compound; symmetry; functional; magnetic moment per atom [Bohr magnetons per atom]
orthorhombic Cd₂AsI; Pmc2₁; HSE06+D3; 0.00
rhombohedral ScMo(BO₃)₂; R-3; DFT-r2SCAN; 0.00
tetragonal HfZnGa₂; I4/mmm; DFT-PBEsol; 0.00
orthorhombic RbKHg₂Sb₂Te₅Se; Pmn2₁; r²SCANh; 0.00
LuRuB2; Pnma; DFT-r2SCAN; 0.00
orthorhombic PbP₂N₄; Ama2; DFT-r2SCAN; 0.00
trigonal CaSc₄B₄ON₂; P-3m1; DFT-r2SCAN; 0.00
monoclinic MnB₄; P2₁/c; DFT (LDA); 0.00
TiMoC2; I41/amd; DFT-r2SCAN; 0.00
IrPt3Cu4As; Amm2; DFT-r2SCAN; 0.00
rhombohedral ordered Rb₀.₇₅Li₀.₂₅F; R-3c; r²SCAN+rVV10; 0.00
rhombohedral ReB₂; R-3m; optB86b-vdW; 0.00
half-Heusler MgCuSb; F-43m; DFT-r2SCAN; 0.00
tetragonal Ac₂Cd₃Al₅; P-4m2; DFT-r2SCAN; 0.00
rhombohedral YAu₈Sc₇S₁₆; R-3m; r²SCANh; 0.00
Ni2GeO4; Fd-3m; r²SCAN+U; 0.00
rhombohedral Tl₂Se; R-3m; r²SCAN+rVV10; 0.00
rhombohedral PtSnTe₂Cl₂; R-3m; r²SCAN+rVV10; 0.00
monoclinic (OF₂)(PF₅); C2/m; r²SCAN+rVV10; 0.00
tetragonal BaIr₂Sn₂; P4/nmm; SCAN; 0.00
trigonal LaAl₄Sb₅; P3m1; DFT-r2SCAN; 0.00
orthorhombic OsZn₅; Immm; DFT-PBEsol; 0.00
tetragonal ordered Mg₀.₇₅Cd₀.₂₅Po; I-42m; r²SCAN+rVV10; 0.00
tetragonal Mn₂FeAg₃; P4/nmm; DFT-r2SCAN; 0.00
tetragonal CoNi₃Si₈; I4/mmm; DFT-r2SCAN; 0.00
SnF3; C2/c; r²SCAN+rVV10; 0.00
orthorhombic Ag₂MgTe₂; Fdd2; r²SCAN+rVV10; 0.00
SrBiCoTiO6; P4mm; DFT-r2SCAN; 0.00
ScInSe2; R-3m; vdW-DF-cx; 0.00
Pb7Mn2Si6O21; R-3; DFT-r2SCAN; 0.00
monoclinic Si₇Se₁₂S₂; C2; DFT-HSE06; 0.00
rhombohedral NiGeO₃; R-3; r²SCAN+U; 0.00